Simulation summary

| formula | system | functional | remark | result |
|---|---|---|---|---|
| β-Si3N4(0001) with 6.0 NH2 and 6.0 NH per nm² | surface N atom (bonded to 2 Si, and to Hf of the adsorbate; 1.5 Å below the adsorbate-free surface's top heavy atom) beside the adsorbed product of the step N-H* + HfBr4 → N-HfBr3* + HBr, coverage 0.67 per nm² | r2SCAN ΔSCF on r2SCAN+rVV10 geometries | its lab check passed, but had no case like this; the product may have lower forms | core-level N 1s binding energy (from the vacuum level of the adsorbate-free surface, calibrated to one measured line) 399.89 eV; core-level N 1s binding-energy shift (relative to the substrate's own line) -0.53 eV; initial-state part of the N 1s shift (relative to the substrate's own line) -0.32 eV; final-state (screening) part of the N 1s shift (relative to the substrate's own line) -0.21 eV |
| (101) face of alpha-cristobalite SiO2 carrying 4.9 hydroxyls per square nanometre as single silanols | N atom (in C9H23HfN2O; bonded to 2 C and Hf; one of 2 alike) of the adsorbed product of the step O-Hf(NEtMe)3* + iPrOH → O-Hf(NEtMe)2(OiPr)* + HNEtMe (earlier: Hf(NEtMe)4 binds at O-H and loses NEtMe as HNEtMe), θ = 0.61 nm⁻² | HSE06 ΔSCF on r2SCAN+rVV10 geometries | its lab check passed, but had no case like this; the product may have lower forms | core-level N 1s binding energy (from the vacuum level of the adsorbate-free surface, calibrated to one measured line) 402.70 eV |